Calculated properties

compound; symmetry; functional; formation energy [eV/atom]
CsSmSnS3; P21/m; r2SCAN+rVV10; -1.59
ThOs2Si2 (thorium osmium silicide); I4/mmm, no. 139; DFT (r2SCAN); -0.83
Ru2MnSi (ruthenium manganese silicide); P4/mmm, no. 123; DFT (r2SCAN); -0.53
Ti2Mn2RhIrSi2; P-4m2, no. 115; DFT (r2SCAN); -0.73
La-Pt-Tl compound LaPtTl; P-62m, no. 189; DFT (r2SCAN); -0.93
Co-Pd-Au compound CoPd2Au; P4/mmm, no. 123; DFT (r2SCAN); -0.03
LiCmTi2O6; Pmc21, no. 26; DFT (r2SCAN); -3.29
LiInSnSe4 (lithium indium tin selenide); I-4, no. 82; r2SCAN+rVV10; -0.75
Ni-Zn-Ga compound Ni4Zn3Ga2; C2/m, no. 12; DFT (r2SCAN); -0.28
Sr2CdZrS5 (strontium cadmium zirconium sulfide); Cmc21, no. 36; DFT (r2SCAN); -1.85
RaSr2CoO5 (radium strontium cobalt oxide); I4/mcm, no. 140; r2SCAN+U; -2.41
Hg-Sn-Bi compound HgSnBi2; I-42d, no. 122; r2SCAN+rVV10; 0.14